Crystal  Space group  System  Method  Result
TaZrC  P3m1  in the unit cell of HfZrC  r²SCAN+rVV10  resistivity times mean free path, ρλ (in the basal plane) 10.20 10⁻¹⁶ Ω m²; resistivity times mean free path, ρλ (along c) 8.238 10⁻¹⁶ Ω m²
LuZrGe  P4/nmm  -  PBEsol  resistivity times mean free path, ρλ (in the basal plane) 14.34 10⁻¹⁶ Ω m²; resistivity times mean free path, ρλ (along c) 27.48 10⁻¹⁶ Ω m²; Poisson's ratio (Hill average) 0.282; longitudinal speed of sound in a polycrystal 4.219 km/s; transverse speed of sound in a polycrystal 2.325 km/s; elastic Debye temperature 277.8 K